Computed values

1. xenotime YPO₄ in I4₁/amd, no. 141, gap: G0W0: G₀W₀@r²SCAN calculated least direct gap by G0W0, before the exciton 9.29 eV
2. GaTeCl in Pnnm: derived from G₀W₀@r²SCAN calculated least direct gap by G0W0, before the exciton 3.43 eV
3. scheelite LiYF₄, gap: G0W0: G₀W₀@r²SCAN calculated least direct gap by G0W0, before the exciton 12.53 eV